According to CHGNet 0.3.0 (machine-learned potential), Re4Y2SiGeC2 (Amm2, no. 38) (+1.6% (001) biaxial strain) has a volume of 16.2 Å³ per atom.
According to PBEsol, Ni4TiAs2 (P42/mnm, no. 136) (+1.5% uniaxial deformation along [110]) has a mean transverse strain of -0.479 %.
At the PBEsol level, MoAl6O12 (R-3, no. 148) shows a volume of 9.1 Å³ per atom.
According to LDA, WMoTe4 (P-6m2) has a mean electron mass of 0.41 electron masses.